Calculated properties

We ran PBEsol on Sc6CoPtCu4 in C2/m and found that its bulk elastic modulus is 110 GPa.
When InAlS3 in Cmc2_1, orthorhombic is calculated with SevenNet-l3i5+D3(BJ) (machine-learned potential), the bulk elastic modulus is 39 GPa.
When LaAlSi in I4_1md, tetragonal is calculated with PET-OMAD-S (machine-learned potential), the bulk elastic modulus is 79 GPa.
When Ga4AlN4Sb in Imm2 is calculated with PET-MAD-S 1.6 (machine-learned potential), the bulk elastic modulus is 141 GPa.
When AgIn2Sn in P4mm is calculated with PET-OMat-S (machine-learned potential), the bulk elastic modulus is 43 GPa.
When PdCuZn2 in P4/mmm is calculated with PBEsol, the bulk elastic modulus is 150 GPa.
We ran EAM (force field) on TiNiCo5 in P4/mmm, tetragonal (remark: doubtful: it relaxed to a cell whose proportions differ from the given one's by over 8%) and found that its bulk elastic modulus is 139 GPa.
We ran PBEsol on HfZrGe2As2 in P4mm, tetragonal and found that its bulk elastic modulus is 123 GPa.